Q: What does r2SCAN meta-GGA give for substitutional F at the O site in amorphous InGaZnO4 quenched at 270 K/ps (O site with Ga–O = 1.88 Å, In–O = 2.08, 2.36 Å and Zn–O = 2.28 Å before defect formation) (remark: a learned potential made the glass; not checked against measurements; one site in one model; in a larger cell the conduction band may take its electrons; includes a lasting rearrangement of the glass)?
A: The E_c − ε(-/+) is -0.60 eV.